orthorhombic HfGeTe$_4$(010)/cubic Si(100) stack, coincidence cell 3 by r²SCAN+rVV10 => ideal work of separation 0.806 J m⁻², shortest interatomic distance across the interface 2.50 Å, interfacial dipole -0.476 eV